Within DFT-PBEsol, Li3ZnAg3 (space group Amm2) (remark: doubtful: it relaxed to a cell whose proportions differ from the given one's by over 8%) is found to have an atomic volume of 14.9 A^3/atom.